DFT results

- CaPtH4(100) surface in No. 71, film thickness 5.8 Å: DFT-LDA ionization energy 5.2 eV
- Nb6MnAl in No. 200, neutral aluminum-on-niobium antisite (AlNb), supercell of 32 atoms: rMS-RPBEl (remark: doubtful) largest spin moment on one atom 2.389 μB